DFT results

| Crystal | Symmetry | Case | Method | Minimum distance between the two germanium atoms [angstrom] |
|---|---|---|---|---|
| Ga2B4GeP5 | Cm, No. 8 | middle pair | GGA-PBEsol | 4.125 |